DFT results

At the HISS level, Ti₂CuPdAl₂ (space group C2/m, no. 12) shows a theoretical band gap of 0.00 eV.